Calculated properties

Compound, Case, Theory, Shortest Zr_ads–Co_surf bond distance [Å]
Zr(NMe2)4 adsorbed on bare Co(0001), "coverage 0.68 per nm², intact", vdW-DF2, 2.99